Computed values

compound, space group, case, functional, remark, result
HfZrO4, Pc, "oxygen divacancy, Hf2Zr2-coordinated O site (⟨d⟩ 2.19 Å) and Hf2Zr2-coordinated O site (⟨d⟩ 2.19 Å), net magnetization 0 μB at charge 0, 1 μB at charge -1, charge 0 in a metastable form", r2SCAN, one charge is never the lowest (negative U); the host also self-traps holes; such energies were too low in their lab check, "vertical PL energy, valence band hole captured by the defect at q = -1 3.44 eV"
monoclinic HfO2, -, "complex formed by a substitutional W impurity at the Hf site and a vacant Hf site, overall spin moment 1 μB when the defect charge is +1, 0 μB when it is 0, metastable arrangement when it is 0", HISS, one charge is never the lowest (negative U); such values missed their lab check, "Eem^vert (e⁻ capture, initial q = +1) 2.51 eV; vertical photoionisation energy for electron release from charge state 0 5.93 eV"
diamond cubic Si, Fd-3m, "complex formed by Pt on a lattice site and interstitial F, overall spin moment 1 μB when the defect charge is 0, 0 μB when it is -1, metastable arrangement when it is -1", HISS, such values missed their lab check, "Eem^vert (e⁻ capture, initial q = 0) 0.10 eV; vertical photoionisation energy for electron release from charge state -1 0.40 eV; vertical PL energy, valence band hole captured by the defect at q = -1 1.02 eV; E_opt (vertical), hole photoionization to the valence band from charge 0 1.32 eV"
sapphire (Al2O3), -, "complex formed by a substitutional La impurity at the Al site and a vacant O site, M_tot = 0 μ_B at q = 0, M_tot = 1 μ_B at q = -1", DD-r²SCAN, such values missed their lab check, "Eem^vert (e⁻ capture, initial q = 0) 0.72 eV; vertical photoionisation energy for electron release from charge state -1 3.44 eV; vertical PL energy, valence band hole captured by the defect at q = -1 6.71 eV; E_opt (vertical), hole photoionization to the valence band from charge 0 9.42 eV"